Relaxed structures from a DFT study of a free-standing (100) film of 8 cation layers cut from tetragonal (P42/nmc) ZrO2; indexed on a 3.6 × 3.6 × 5.2 Å cell, with 1 NH3 taken up on each face per 37 Å² cell

They can include metastable forms, forms that only their symmetry keeps from distorting, and reference structures, such as a clean host or a free molecule. Many lattices were held, and may come from another functional. Learned potentials proposed many of the starting structures, and made any amorphous part.

A film (6 H, 2 N, 32 O and 16 Zr atoms), relaxed in r2SCAN+rVV10:
56
Lattice="5.2038 0 0 0 7.1895 0 0 0 31.6" pbc="T T F"
H 2.492 2.611 7.018
H 3.457 3.932 7.133
N 2.912 3.264 7.669
H 3.908 1.906 8.62
O 3.965 1.251 9.356
O 0.987 5.51 9.389
O 3.49 5.477 9.501
O 1.333 1.852 9.616
Zr 2.152 3.822 9.571
Zr 2.212 7.187 9.803
Zr 4.797 5.417 11.037
Zr 5.012 1.832 11.198
O 3.448 3.463 11.152
O 0.79 3.711 11.3
O 3.429 0.028 11.403
O 0.801 7.141 11.356
O 1.44 1.813 13.027
O 4.107 5.296 13.028
O 4.056 1.852 13.097
Zr 2.523 3.594 13.144
Zr 2.468 0.023 13.246
O 1.552 5.399 13.257
Zr 5.142 1.814 14.843
Zr 5.17 5.375 14.793
O 0.978 0.035 14.916
O 1.005 3.565 14.873
O 3.609 3.609 14.913
O 3.604 7.175 14.912
O 1.588 1.83 16.73
O 4.187 1.788 16.69
O 1.613 5.36 16.686
O 4.192 5.41 16.692
Zr 2.626 0.018 16.812
Zr 2.654 3.582 16.76
O 1.04 7.185 18.348
Zr 0.123 5.37 18.36
Zr 0.072 1.801 18.457
O 3.741 3.546 18.507
O 3.69 0.099 18.575
O 1.154 3.582 18.575
O 4.371 5.369 20.203
O 1.807 1.686 20.305
O 1.795 5.445 20.25
O 4.353 1.932 20.45
Zr 2.788 3.565 20.409
Zr 3.003 7.17 20.569
Zr 0.385 5.4 21.804
Zr 0.444 1.576 22.031
O 1.264 3.545 21.989
O 4.311 7.11 22.104
O 3.837 4.145 22.249
O 1.61 7.077 22.216
H 3.895 3.488 22.984
N 4.887 2.134 23.933
H 4.341 1.468 24.469
H 0.103 2.789 24.582
